DFT results

Compound; Symmetry; Functional; Result
CaYbI4; No. 12; hybrid DFT (HSE06); "computed min. direct gap 3.12 eV; computed E_g (with SOC) 2.50 eV; computed min. direct gap (incl. SOC) 2.51 eV"
C22H22N4; No. 2; hybrid DFT (HSE06); "computed min. direct gap 4.30 eV; computed E_g (with SOC) 4.27 eV"
C10H8F2O2; No. 1; r2SCAN+rVV10; computed min. direct gap 3.87 eV
CsFeSbF6; P1; hybrid DFT (HSE06); "computed min. direct gap 4.09 eV; computed E_g (with SOC) 4.05 eV"
C12H12O6P2Pb; No. 15; hybrid DFT (HSE06); "computed min. direct gap 5.37 eV; computed E_g (with SOC) 5.34 eV; computed min. direct gap (incl. SOC) 5.36 eV"
FrOCN; No. 46; hybrid DFT (HSE06); "computed min. direct gap 5.46 eV; computed E_g (with SOC) 5.33 eV; computed min. direct gap (incl. SOC) 5.33 eV"
Sr2RhAs; No. 11; hybrid DFT (HSE06); "computed min. direct gap 0.34 eV; computed E_g (with SOC) 0.19 eV; computed min. direct gap (incl. SOC) 0.32 eV"
Rb2MgSnTe4; I-42m; hybrid DFT (HSE06); "computed min. direct gap 1.96 eV; computed E_g (with SOC) 1.52 eV; computed min. direct gap (incl. SOC) 1.94 eV"